First-principles data

tetragonal HfBaN₂ (space group P4/nmm) / r2SCAN+rVV10 / mass per unit volume: 8.04 g/cc / energy relative to the most stable decomposition products: -111 meV/atom / cohesive energy E_c: 6.28 eV/atom